half-Heusler hafnium nickel tin in F-43m, for T = 600 K | r²SCAN | median mean free path of heat-carrying phonons 32 nm | median heat-carrier speed 2.6 km s⁻¹ | median lifetime of heat-carrying phonons 10 ps